{"compound": "Sr2Bi2S5", "space_group": "P-3m1, No. 164", "method": "HSE06+D3", "volume [Å³ per atom]": 25.4}
{"compound": "α-germanium selenide", "lab value": "density 5.6 g/cm³ (orthorhombic, 298 K)", "method": "optB86b-vdW", "mass density [g cm⁻³]": 5.41, "decomposition energy (negative if stable) [meV/atom]": 6}
{"compound": "D019 Mn3Ga (0001) surface", "method": "r2SCAN", "E_vac − EF [eV]": 4.32}
{"compound": "ZrFeCo", "space_group": "Imma, No. 74", "method": "r2SCAN", "net magnetic moment μ [μB per atom]": 0.93}